First-principles data

crystal  space group  theory  remark  formation enthalpy [eV per atom]  lab value
Sc4SiGeS2  Cmmm  PBEsol  -  -1.40  -
CaB2O4  Cccm  vdW-DF-cx  doubtful: it includes the strain energy of another functional's geometry  -2.85  CaB2O4 (Pbcn): formation enthalpy -2031 kJ/mol (298 K)
RuInS4  P2_1/c  PBEsol  -  -0.38  -
V2CuGa  Ama2  PBEsol  -  -0.01  -
MnFeRhGe  F-43m  WC  -  -0.24  -
ZrSnS2Te2  P-3m1  rev-vdW-DF2  -  -0.83  -
AuAgCl5  C2/m  r²SCAN  -  -0.45  -
Y5S6  C2/m  PET-OMat-S (machine-learned potential)  -  -2.10  -
Zr5Zn4Al  P4/mmm  PET-MAD-S 1.6 (machine-learned potential)  -  -0.37  -
Pt2Cu2Ga  R-3m  WC  doubtful: it includes the strain energy of another functional's geometry  -0.08  -
CuScOTe  P4/nmm  r²SCAN  -  -1.86  -
BaCa3Se4  Cmmm  MACE-MPA-0 (machine-learned potential)  -  -1.99  -
Hf2C  P-3m1  LDA  doubtful: it includes the strain energy of another functional's geometry  -0.69  -
Sr5Ca  P4/mmm  HSE06  doubtful: it includes the strain energy of another functional's geometry  0.05  -
RbNa2P  R3m  PET-MAD-S 1.6 (machine-learned potential)  -  -0.37  -
BiY2FeO6  R3  PBEsol  not the ground state  -2.35  -